DFT results

formula	space group	case	method	remark	magnetic moment per atom [μB/atom]
Sr2FeTaO6	P4/mmm	+3% biaxial strain in the (001) plane, other dimensions held	hybrid DFT (HSE06)	-	0.5
CoFe₆	R3̄m	pressure: 4.5 GPa	DFT (r2SCAN)	-	2.5
PbMn₃	Pm3̄m	-	DFT-PBEsol	not the ground state	1.8
MnCs₂F₆	P3̄m1	(0001) biaxial strain, ε = -2%	DFT (LDA)	-	0.3
VNa₂S₂F	C2/m	-	HISS	-	0.0
FeCoCd	P3m1	on the lattice of FeCoIn	DFT (r2SCAN)	-	1.5
CaFe7O12	Im-3	-	DFT-PBEsol	not the ground state	0.7
GaCrF₆	R3̄	-	RS-DDH	-	0.4